Calculations on Ni solute at the Σ3 (111)[1-10] STGB in fcc Al (1 solute atom per 0.83 nm²) with PBEsol (remark: only its sign in r2SCAN was checked against measurements; may depend on the cell's size) yield a Rice-Wang change in cleavage work per impurity atom (negative when embrittling), impurity at its minimum-energy site on either cleaved surface of 0.04 eV.
With r²SCAN+rVV10, we obtain for polar orthorhombic (Pca21) Hf0.5Zr0.5O2 with Sc on 12.5% of the cation sites and compensating vacancies on 3.12% of the O sites ((001) film at 0% biaxial strain, one quasi-random Hf14Zr14Sc4O62 cell, uniform polarization reversal with oxygen crossing the cation planes, through Pbcm) (remark: this method missed its lab check; real films switch at far lower fields) an intrinsic coercive field for forward switching, from the steepest slope of the energy path of 19.0 MV/cm and a backward intrinsic coercive field (maximum-slope estimate from the switching path) of 19.9 MV/cm.
With ωB97X-D3(BJ), we obtain for the transition state of the gas-phase abstraction Ir(EtCp)(CO)2 + Cl → Ir(cyclo[C(CH2CH2)CHCHCHCH])(CO)2 + HCl (doublet path) an absolute frequency of the imaginary mode of 890 cm⁻¹, a net charge of the first reactant fragment from Hirshfeld population analysis of 0.19 e and a spin density summed over the first reactant's atoms of 0.66.
Calculations on SiFI2 adsorbed on Mo/Si-terminated tetragonal MoSi2(110) with rev-vdW-DF2 (remark: this method missed its lab check) yield a formation energy w.r.t. HF(g) + SiH4(g) + HI(g) + H2(g) of -5.24 eV.
Calculations on an O atom (neighbours Ga at 1.89 Å (which has 4 O), In at 2.09 Å (5 O), In at 2.22 Å (5 O), In at 2.30 Å (5 O); 2.52 Å from the defect) at an O vacancy holding one H (charge -1; as H on metal; the missing O was bonded to 1 In and 2 Ga; nearest metals Ga at 1.6 Å, Ga at 1.6 Å, In at 2.3 Å, In at 3.4 Å and Ga at 3.6 Å) in amorphous ternary oxide containing indium and gallium in a mole ratio of 1 to 1 with HSE06 on r²SCAN geometries (remark: such values missed their lab check; a learned potential made the glass; metals trap two of the electrons, and in HSE06 such forms are almost never as stable as charge +1) yield a C_Q (e²qQ/h) of ¹⁷O of 3.48 MHz and a quadrupolar asymmetry parameter η_Q of 0.46.
With transition-state theory on r²SCAN+rVV10, we obtain for the etch step (*Ge)2(*GeH)Ge(NH2) + HF(g) → (*Ge)2GeF(NH2) + *GeH2 (HF breaking the Ge-Ge dimer bond) on (2×1) Ge(100) with one hydrogen atom chemisorbed on each atom of the surface dimers (supercell cross-section 1.28 nm²) (remark: this method missed its lab check on barriers; a higher saddle may lie on the way) a log₁₀[r(1 Torr, 250 °C)/s⁻¹] for reaction from the gas phase (r per free site) of -4.3, a log₁₀[r(1 Torr, 600 °C)/s⁻¹] for reaction from the gas phase (r per free site) of -1.2, a base-10 logarithm of the first-order rate constant in s⁻¹ for reaction of the adsorbed reactant at 25 °C of -12.4, a base-10 logarithm of the first-order rate constant in s⁻¹ for reaction of the adsorbed reactant at 250 °C of -1.3 and a base-10 logarithm of the first-order rate constant in s⁻¹ for reaction of the adsorbed reactant at 600 °C of 4.7.
Calculations on the gas-phase ligand exchange Ru(acac)2(CO)2 + AlCl3 → Ru(acac)Cl(CO)2 + Al(acac)Cl2 (acac: acetylacetonate) with ωB97X-D3(BJ) yield a Ru–O interatomic distance for the bond that reacts in the first reactant of 2.05 angstrom, a Mayer's bond order for the reacting ruthenium-oxygen bond in the first-listed reactant of 0.96, a Ru Hirshfeld charge (first reactant) of 0.45 e, an Al–Cl bond length (reacting bond, second reactant) of 2.07 angstrom, a BO_Mayer(Al–Cl) of the reacting bond in reactant 2 of 1.27 and a Hirshfeld charge of the aluminum atom in the second reactant of 0.54 e.
Calculations on the aqueous cleavage of the Si-N bond of SiF3-N(SiH3)2 (a cluster model of silicon nitride) by H2O2 with its O-O bond intact (extra explicit waters: 3, etchant: 1 M, mechanism: associative) with ωB97M-V/C-PCM//B3LYP-D4 (remark: this method missed its lab check) yield a G_rel of the 3rd intermediate (adduct, T = 25 °C, zero at isolated reactants) of 15.2 kJ/mol, a Gibbs energy of the Si–O bond-forming transition state TS4 referenced to infinitely separated reactants at 25 °C of 36.5 kJ/mol, a Gibbs free energy change from the separated reactants to the fourth intermediate (an adduct) at 25 °C of 26.4 kJ/mol, a Gibbs free energy of the fifth transition state (3 H transfers) relative to the separated reactants at 25 °C of 41.3 kJ/mol, a G(fifth intermediate, adduct) − G(separated reactants) at 25 °C of 15.3 kJ/mol and a Gibbs energy of the sixth transition state relative to the separated reactants (Si-N breaks and H transfer, 25 °C) of 45.6 kJ/mol.
Calculations on Ta/WC(0001) (W-terminated, clean), single adatom with transition-state theory on rev-vdW-DF2 with r²SCAN+rVV10's prefactor (remark: the same calculation in r2SCAN+rVV10 missed its lab check on barriers) yield a jump rate per path along the easiest diffusion direction at 25 °C of 570000 s⁻¹, a jump rate per path along the easiest diffusion direction at 100 °C of 1.2e+07 s⁻¹, a jump rate per path along the easiest diffusion direction at 250 °C of 3.9e+08 s⁻¹ and a jump rate per path along the easiest diffusion direction at 400 °C of 2.7e+09 s⁻¹.
With RPBE ΔSCF on r²SCAN+rVV10 geometries, we obtain for a Ti atom (in I3Ti; bonded to 3 I, and to 4 W of the surface) of reacted TiI4 (split into I3Ti (on W) and I (on W)) on pristine W(110) (at a coverage of 0.88/nm²) (remark: its lab check passed, but had no case like this; its calibration, in a metal, may not carry over; other products may be lower; less sure for a transition metal in a compound) a Ti 2p3/2 core-level binding energy (CLBE, Fermi-level reference, aligned to one measured peak) of 454.06 eV.
Calculations on the Ge interstitial (Ge_{i}) in wurtzite BeO (lowest-energy state along the hop path) with HSE06 (remark: a rival form or path lies close; not checked against measurements) yield a lowest principal value of the force dipole tensor at defect charge q = 0 (positive when it dilates the crystal) of 28.1 eV, an intermediate principal elastic dipole component, charge 0 (sign convention: positive = expansive) of 37.5 eV and a largest principal value of the elastic dipole tensor in charge state 0 (positive for lattice expansion) of 41.6 eV.
Calculations on Gd-doped Pbcn HfO2 (6.25 cat.% Gd) with compensating O vacancies on 1.56% of O sites (in-plane lattice fixed to the polar phase's (111) plane at +2% biaxial strain, most stable orientation of this phase, one Hf30Gd2O63 special quasirandom structure) with PBEsol (remark: not checked against measurements) yield a ΔE relative to the polar Pca2_1 film of 52.8 meV per formula unit.
Calculations on the reaction Ru(Me-amd)2(CO)2* → Ru(Me-amd)(CO)2* + Me-amd* on Ru(10-15) precovered with 5.9 CH3 per nm² (1.69 nm² cell, Me-amd: N,N'-dimethylacetamidinate) with rev-vdW-DF2 (remark: the layer rearranges into a higher form than its reference, and a lower one may exist; the search may have missed a lower arrangement of the layer) yield a transition-state Ru–N bond length for the bond being broken of 2.77 angstrom, a magnitude of the imaginary vibrational wavenumber at the saddle point, slab kept rigid of 85 cm⁻¹, a q_Bader(ads) at the TS of -1.01 e and a change in forward activation energy on including zero-point energy of -0.01 eV.
With HSE06, we obtain for Ir replacing Zr (IrZr) in m-ZrO2 (charge -2, spin 1/2, about C1 symmetry, nucleus: O with 1 Ir at 1.99 Å and 3 Zr at 2.12 to 2.28 Å, 1.99 Å from the atom with the most spin) (remark: this charge is never the stable one) a ¹⁷O A-tensor eigenvalue of smallest magnitude of 4.14 MHz, a ¹⁷O principal hyperfine coupling constant (middle by magnitude) of 6.62 MHz, a ¹⁷O HFC principal value A_ii (greatest in magnitude) of -23.6 MHz and a core contribution to the ¹⁷O Fermi contact term of 6.27 MHz.
Calculations on Pd solute at the Σ3 (112)[1-10] STGB in fcc Rh (on the Rh site under the strongest compression, 1 solute/0.71 nm²) with r²SCAN (remark: this method missed its lab check) yield a dopant or impurity segregation energy, bulk Rh substitutional site as zero (negative if trapped) of 0.02 eV.
Calculations on a hydroxyl's O at interstitial H (charge +1) in amorphous multicomponent oxide with In, Ga and Zn cations in a mole ratio of 3:1:2 with r²SCAN (remark: such values missed their lab check; a learned potential made the glass; some sites aren't minima in HSE06; some sites include a lasting rearrangement of the glass) yield a mean absolute value of C_Q(O-17) over the 6 sites bonded to 3 In of 5.37 MHz.